First-principles data

compound; symmetry; theory; remark; ΔH_f [eV per atom]
rhombohedral In₃Al₂P₂As₃; R3m; HSE06; -; -0.44
Cd4HgTe5; Imm2; PBEsol; -; -0.33
tetragonal ScYN₂; P4mm; SCAN; doubtful: it includes the strain energy of another functional's geometry; -2.06
rhombohedral Sn₂Si₃; R-3m; HSE06; doubtful: it includes the strain energy of another functional's geometry; 0.15
monoclinic potassium fluoroselenite; P2₁/m; LDA; doubtful: it includes the strain energy of another functional's geometry; -1.78
WRu3N4; Pmm2; PBEsol; -; 0.22
monoclinic Li₂ThGeSeS₃; Pm; PET-MAD-S 1.6 (machine-learned potential); -; -1.44
tetragonal ZrMo₃Ge₂; I4mm; LDA; doubtful: it includes the strain energy of another functional's geometry; -0.23
orthorhombic Mg₂CdSc₆Zn₃; Cmmm; PET-MAD-S 1.6 (machine-learned potential); -; -0.29
hexagonal Fr₃OBr; P6₃/mmc; PBEsol; -; -1.34
YInS2; R-3m; PET-OMAD-S (machine-learned potential); -; -1.44
rhombohedral Ca₂Co₃Au; R-3m; MACE-MPA-0 (machine-learned potential); -; -0.07
cubic Pt₄AlGa₃Ge₄; P-43m; AM05; -; -0.54
tetragonal In₃Ga₂Al₂Sb₇; I-4m2; PBEsol; -; -0.09
Ba2MnZn2Sb2O2; I4/mmm; optB88-vdW; doubtful: it includes the strain energy of another functional's geometry; -1.33
orthorhombic WMoRuNi; Pmm2; PBEsol; -; 0.03
tetragonal Y₂PdGa; P4/mmm; PBEsol; -; -0.75
tetragonal AlY₄Ga₃; P4/mmm; PET-OMat-S (machine-learned potential); -; -0.55
Y4CS2; Cmmm; PBEsol; -; -1.42
In5N3As2; C2; PET-OMAD-S (machine-learned potential); -; 0.03
BaTe3; C2/m; HSE06; -; -0.96
Mg4CuSi; I422; N12; -; -0.09
tetragonal Ti₄RhCu₃; P4mm; r2SCAN; -; -0.27
monoclinic CrGaNb₂O₈; C2/m; HSE06; -; -2.39